Calculated properties

compound	symmetry	method	remark	result
Hf₅Al₄	P6₃/mcm	PET-OMat-S (machine-learned potential)	without LO-TO splitting	highest Γ-point phonon frequency 338 1/cm
EuPd₂Si₂	P4/nmm	DFT-HSE06	-	net magnetization 1.42 Bohr magnetons per atom